Calculated properties

Compound; Space group; Case; Functional; Remark; Result
orthorhombic Sn2GeSi; Ama2, #40; -; PET-OMat-S (machine-learned potential); -; volume 29.0 Å³ per atom
Ta4NbIr5; P4/mmm; Sc substituting for Ta (site 2 of 2), 1 in 16; r²SCAN; -; D(E) averaged from about 0.4 eV below to about 0.4 eV above E_F 0.733 states/eV per atom
DyNbO4; C2/c; -; HSEsol; doubtful; conduction-band effective mass 1.39 m₀
tetragonal K2RbTeH; P4/mmm, #123; Bi(Te) center, site fraction 1/8; SevenNet-l3i5 (machine-learned potential); -; substitution energy 2.05 eV
monoclinic ZnCdMg4O6; C2/m, #12; -; DD-PBE0; -; "calculated maximum bandgap in the neighbourhood of the Fermi energy 5.130 eV; calculated occupied-unoccupied gap 5.130 eV"
orthorhombic Mo6W5V; Immm, #71; neutral v(Mo) center (next to 1 V and 7 W), calculated in a cell of 24 atoms; GGA-PBEsol; -; D(E) averaged from about 0.4 eV below to about 0.4 eV above E_F 0.578 states/eV per atom
Hf2ZrNbN4; R-3m; -; rev-vdW-DF2; doubtful; D(E) averaged from about 0.4 eV below to about 0.4 eV above E_F 0.345 states/eV per atom
β-YDS; -; Na(Y) center, site fraction 1/6; GGA-PBEsol; -; "net spin magnetization integrated over the cell 2 μB; maximum spin magnetic moment on a single atom 0.248 μB"
trigonal AuPt2Sr6; P-31m, #162; (11-20) face, 3.7 Å thick film; r²SCAN; -; specific surface energy 0.65 J m⁻²
monoclinic VMg5O6; C2/m, #12; (010) face, 9.0 Å thick film; PBEsol+DMFT; -; calculated energy band gap 1.52 eV
Ti12ZnGa3; P4/mmm; neutral Zn-on-Ti antisite (site 2 of 5), 32-atom cell, from the pure elements; MACE-MPA-0 (machine-learned potential); -; E_form 0.06 eV
Y3Lu3Ru4Ni2; I4/mmm; -; r²SCAN; -; ΔE_f -0.43 eV/atom
Pb4SnS5; I4/m; (110) surface, 13.1 Å film; HISS; -; calculated min. direct gap 1.926 eV
cubic InPd3; Pm-3m, #221; -; HSE12s; -; D(E) averaged from about 0.4 eV below to about 0.4 eV above E_F 0.437 states/eV per atom
monoclinic Nb6TaC3N4; Cm, #8; F(N) center (site 4 of 4), site fraction 1/12; r²SCAN; -; substitution energy -0.85 eV
orthorhombic Mo5Nb6Ge; Immm, #71; -; HSE; -; D(E) averaged from about 0.4 eV below to about 0.4 eV above E_F 0.475 states/eV per atom
rhombohedral In3AlGe4O14; R-3m, #166; -; GGA-PBEsol; -; volume 10.3 Å³ per atom
HfNi2Te3; C2/m; (001) surface, 21.3 Å film; OFR2; doubtful: it includes the strain energy of another functional's geometry; specific surface energy 0.45 J m⁻²
antiferroelectric sodium cyanide; Pmmn, #59; -; GGA-PBEsol; -; volume 15.6 Å³ per atom
tetragonal Mg4CaBa5; P4/mmm, #123; Ag(Mg) center (site 2 of 2), site fraction 1/16; r²SCAN; -; D(E) averaged from about 0.4 eV below to about 0.4 eV above E_F 1.017 states/eV per atom
monoclinic Rh2AsSb; P2_1/c, #14; (001) face, 5.8 Å thick film; GGA-PBEsol; -; vacuum work function 4.79 eV
ScZrS; P4/nmm; (100) surface, 7.2 Å film; HSE; -; D(E) averaged from about 0.2 eV below to about 0.2 eV above E_F 0.797 states/eV per atom
monoclinic Al3Ga2In3As8; Cm, #8; neutral As(Al) center (site 2 of 3), calculated in a cell of 48 atoms; HSE; -; "calculated maximum bandgap in the neighbourhood of the Fermi energy 0.846 eV; calculated occupied-unoccupied gap 0.846 eV"
tetragonal CrMo4Ta3; P4/mmm, #123; (110) face, 8.9 Å thick film; GGA-PBEsol; -; vacuum work function 4.65 eV
monoclinic PVS4; C2/m, #12; two-dimensional (2D) nanosheet, thickness of 2 layers; HSE12s; -; net magnetization 0.33 μB/atom
CuRbC₂; P4₂/mmc; rubidium-site potassium, 1 of 8 replaced; GGA-PBEsol; -; substitution energy 0.03 eV
rhombohedral In4Ag2RhBa; R-3m, #166; (11-20) face, 9.2 Å thick film; HSE; -; D(E) averaged from about 0.2 eV below to about 0.2 eV above E_F 0.436 states/eV per atom
orthorhombic Sc2O2ClBr; Pmm2, #25; two-dimensional (2D) nanosheet, 1 layer thick; r²SCAN+D3(BJ)-ATM; doubtful; E_vac − E_VBM 7.73 eV
SrGe2I6; -; neutral V(I) center (next to 1 Ge and 2 Sr) in a sheet, calculated in a cell of 27 atoms; HSE; -; "calculated occupied-unoccupied gap 1.509 eV; net spin magnetization integrated over the cell 1 μB; maximum spin magnetic moment on a single atom 0.283 μB"
SrAl4O7; C2/c; Au substituting for Al (site 1 of 2), 1 in 8; HSE; -; substitution energy 9.70 eV
rhombohedral Zn2PdBa; R3m, #160; (11-20) face, 4.4 Å thick film; rev-vdW-DF2; -; vacuum work function 2.63 eV
monoclinic TiHfMoNbO8; P2, #3; -; LAK; -; maximum spin magnetic moment on a single atom 2.378 μB